[TM] orthorhombic YLu3S3O4 (Amm2, no. 38) (remark: doubtful: it includes the strain energy of another functional's geometry): enthalpy of mixing ΔH_mix from the Amm2 end members Y4S3O4 and Lu4S3O4 = 4.801 meV per atom